Computed values

According to HSE06 on r2SCAN geometries, a Zn atom (bonded to 4 O; 3.46 Å from the defect) at an O vacancy holding one H (charge +1; as H on metal; the missing O was bonded to 1 In, 2 Ga and 1 Zn; nearest metals Ga at 1.7 Å, In at 2.5 Å, Ga at 2.6 Å, Zn at 2.7 Å and Ga at 3.4 Å) in low-density a-InGaZnO4 (ρ = 5.53 g/cm³) (remark: such values missed their lab check; a learned potential made the glass) has a nuclear quadrupole coupling constant C_Q of ⁶⁷Zn of 28.4 MHz.
According to r2SCAN+rVV10//rev-vdW-DF2, surface-bound CH3O on silicon-terminated Mo3Si(110) (remark: the same calculation in rev-vdW-DF2 missed its lab check) has a formation energy w.r.t. CH4(g) + H2O(g) + H2(g) of 0.29 eV.
According to transition-state theory on optB88-vdW//r2SCAN+rVV10, (2,4-dimethylpentadienyl)(ethylcyclopentadienyl)ruthenium adsorbed on a full inhibitor layer of trimethoxy(propyl)silane (bound by Si(nPr)(OMe)3 → SiC6H15O3* + ½ H2; 1.9 per nm²) on bare Ru(0001) (1.57 nm² cell, gas at 10 Pa) (remark: not checked against measurements; with estimated vibrations) has a log10 of the fractional coverage of physisorbed or chemisorbed intact molecules in equilibrium with the gas at 250 °C, not counting reactions of -7.0.
At the transition-state theory on r2SCAN+rVV10 level, a single Mn adatom at a B step (with a triangular microfacet) of Cu(111) (remark: this method missed its lab check on barriers) shows a hopping rate per path along the step edge, at its foot, at 25 °C of 6.2e+08 s⁻¹, a hopping rate per path along the step edge, at its foot, at 100 °C of 3.2e+09 s⁻¹, a hopping rate per path along the step edge, at its foot, at 250 °C of 2e+10 s⁻¹ and a hopping rate per path along the step edge, at its foot, at 400 °C of 5.6e+10 s⁻¹.
According to r2SCAN with a full core hole, an O atom (neighbours In at 2.08 Å (which has 6 O), In at 2.13 Å (6 O), In at 2.27 Å (5 O), In at 2.29 Å (6 O)) in amorphous In2O3 (defect-free, quenched sample 4, 1 eV broadening, energy scale calibrated to ZnO's measured peak) (remark: not checked against measurements; a learned potential made the glass) has an O K-edge XANES peak height (absolute cross section, peak 1 of 2) of 1.27 Mb and a X-ray absorption cross-section σ at the 2nd of 2 O K-edge peaks of 0.92 Mb.
At the HSE06 level, O on N's site next to a vacancy of Ga in wurtzite GaN (space group P63mc) (charge -1, spin 1/2, about C1 symmetry, nucleus: O with 3 Ga at 1.89 to 1.90 Å, part of the defect, 3.63 Å from the atom with the most spin) shows an isotropic hyperfine interaction with the oxygen-17 nucleus of 0.38 MHz, an anisotropic part b of the ¹⁷O hyperfine interaction (A∥ = a_iso + 2b) of -0.39 MHz, a ¹⁷O NQCC of 5.99 MHz, an asymmetry parameter η of 0.04, a spin-up minus spin-down electron count in the atom's Voronoi cell of 0.001 electrons and an integrated p spin density inside the atomic PAW sphere of 0.001 electrons.
According to r2SCAN+rVV10, Ce-doped antipolar orthorhombic Pbca ZrO2 with 3.12% of the cation sites occupied by Ce (zero stress, one Zr31CeO64 special quasirandom structure (SQS)) has an effective coordination number of Ce of 6.8, an average length of bonds to Ce of 2.264 Å, an effective coordination number of Zr of 6.8, an average length of bonds to Zr of 2.151 Å, an effective coordination number of O of 3.4 and an average length of bonds to O of 2.151 Å.
According to HSE06 + Boltzmann transport with a constant relaxation time, delta′-LiAl3 (at the r2SCAN equilibrium geometry) (remark: the same calculation in r2SCAN missed its lab check on Hall coefficients for a constant mean free path; the mean Hall coefficient's sign depends on the scattering that is assumed) has an ordinary RH (295 K, B → 0) of 0.195 ×10⁻¹⁰ m³/C.
At the r²SCAN level, cubic W (space group No. 229) ((112)[-1-11] shear at a constant hydrostatic pressure of 8 GPa, other stress components relaxed, stress and strain relative to the hydrostatic state) shows a strain enthalpy at 1.4% shear strain of 1.7 meV/atom, a strain enthalpy at 3.5% shear strain of 10.6 meV/atom, a strain enthalpy at 7% shear strain of 41.3 meV/atom, a strain enthalpy at 10.5% shear strain of 89.0 meV/atom, a strain enthalpy at 14% shear strain of 150.0 meV/atom and a strain enthalpy at 17.5% shear strain of 218.4 meV/atom.
At the B3LYP-D4/C-PCM with 12 explicit outer waters level, [RuF(OH)(H2O)4]2+ (solvent: water) (octahedral triplet, two unpaired electrons) shows a mean bond length ⟨Ru–F⟩ of 1.919 Å, a mean Ru–O(hydroxo) distance of 1.862 Å, an average ruthenium–water bond length of 2.044 Å, a number of solute–outer water hydrogen bonds with the solute as donor of 9 and a total number of HBs accepted from the outer solvating waters of 1.
At the r²SCAN level, a Mo substitutional on Ge in alpha-quartz GeO2 shows a molybdenum Bader net charge at a total defect charge of +2 of 2.84 e, a molybdenum Bader net charge at a total defect charge of +1 of 2.56 e and a molybdenum Bader net charge at a total defect charge of 0 of 2.27 e.
According to binary-encounter-Bethe (BEB) theory on Hartree-Fock orbitals with an ωB97M-V threshold, gaseous MgCp(NCO) (name: (cyclopentadienyl)(isocyanato)magnesium) (remark: not checked against measurements) has a peak total electron-impact ionisation cross-section of 16.5 Å² and a peak position of the electron-impact ionization cross section of 78 eV.
At the HSE06 (partly with r2SCAN force constants) + T-matrix and Boltzmann transport level, Mg on Si's site in beta-Si3N4 (space group P63/m) (charge -2, no free-carrier scattering, 1e20 defects/cm³, averaged over directions) (remark: the same calculation in r2SCAN missed its lab check on dopants that give free carriers; the defect's scattering is probably a little low; this method makes the pure crystal's conductivity far too high) shows a κ_lat at room temperature with the defect modeled as a pure force-constant perturbation of 103 W/(m K).
At the HSE06 level, the Hf_In-H complex near the amorphous Al2O3/bixbyite In2O3(001) interface (3.7 Å deep in bixbyite-phase In2O3, relative to interface 1) (remark: one site in one model; not checked against measurements) shows a binding energy (positive if bound) relative to interstitial H 7.3 Å into the bixbyite In2O3 (Fermi level at the VBM of bixbyite In2O3) of -0.51 eV, a binding energy (positive if bound) relative to interstitial H 7.3 Å into the bixbyite In2O3 (Fermi level at mid-gap of bixbyite In2O3) of -0.51 eV and a binding energy (positive if bound) relative to interstitial H 7.3 Å into the bixbyite In2O3 (Fermi level at the CBM of bixbyite In2O3) of -0.51 eV.
At the rev-vdW-DF2//r2SCAN+rVV10 level, the clean monoclinic HfO2(-111) surface after O-to-S exchange at 5.3 sites per nm² (lateral cell area of 1.31 nm²) shows a change in the vacuum level from the unmodified surface, with potentials aligned deep in the slab of 1.26 eV.
According to rev-vdW-DF2, the band of the antisymmetric Si-H stretch of SiH3 bonded to Si (one mode per cell) at the reacting site after the step Si2H6(g) → Si2H5* + H* (at an adatom and the nearest rest atom (bare Si and bare Si)) on clean Si(111)-2×2 with adatoms (lateral cell size 1.5 nm²) (remark: not checked against measurements; the product may have lower forms) has an absolute IR intensity A per cell (E-field perpendicular to the surface) of 52 km/mol.